Calculated properties

CoCl2 (10-14) surface, top Co atom (originally bonded to 5 Cl) carrying 2 Me2amd (the surface has 2 Cl fewer; Me2amd = N,N'-dimethylacetamidinate), cell area 1.49 nm²
functional: r2SCAN+rVV10
remark: another spin state is close in energy
Bader charge on Co: 1.25 e
overall QTAIM (Bader) charge of the ligands: -0.96 e
outward shift of the Co atom: 0.46 Å
shortest surface bond of the Co atom: 2.46 Å
number of remaining Co–surface bonds: 3